DFT results

[DD-r2SCANH] CuPN2 (space group I-42d, tetragonal): computed largest eigenvalue gap in the neighborhood of the Fermi level = 3.544 eV, computed electronic gap between occupied and empty levels = 3.544 eV
[B3LYP] PdZrSi (space group Pnma, orthorhombic), substitutional germanium impurity at the silicon site, 1 in every 8 substituted (remark: doubtful: the cell isn't fully relaxed): computed largest eigenvalue gap in the neighborhood of the Fermi level = 0.466 eV, computed electronic gap between occupied and empty levels = 0.466 eV